First-principles data

With r2SCAN+U, we obtain for Cu2Mn3O8 (space group C2/m) a F_vib(50 K) of 75 meV per atom, a F_vib(100 K) of 74 meV per atom, a F_vib(200 K) of 68 meV per atom, a F_vib(298 K) of 55 meV per atom, a F_vib(600 K) of -18 meV per atom and a F_vib(1000 K) of -169 meV per atom.
With HSE06 + spin-orbit coupling, we obtain for holes in SrGaSn (space group P63/mmc) a Seebeck coefficient at 300 K and a carrier concentration of 1e+18 cm⁻³ of -5 μV/K, a Seebeck coefficient at 300 K and a carrier concentration of 1e+19 cm⁻³ of -4 μV/K, a Seebeck coefficient at 300 K and a carrier concentration of 1e+20 cm⁻³ of -3 μV/K and a Seebeck coefficient at 300 K and a carrier concentration of 1e+21 cm⁻³ of -1 μV/K.